Computed values

According to r2SCAN+rVV10, Li3La2P3 (R-3m) has a magnetic moment of 0.0 Bohr magnetons per atom.
According to DFT-r2SCAN, PrAlH6 (R-3m) (remark: 4f moments left out) has a magnetic moment of 0.0 Bohr magnetons per atom.
According to DFT-r2SCAN, KP4N7 (Pmn21) has a magnetic moment of 0.0 Bohr magnetons per atom.
According to DFT-r2SCAN, Ta2Be (I4/mcm) has a magnetic moment of 0.0 Bohr magnetons per atom.